DFT results

At the hybrid DFT (HSE06) level, the (011) surface of BaYAgSe2S (Cmcm) (ending in Ag over Se, from the bulk band edges) shows an ionization potential of 5.70 eV.

At the DFT (r2SCAN) level, the (111) surface of La7GdO12 (I212121) (ending in O over 2 O, from the bulk band edges) shows an ionization potential of 5.31 eV.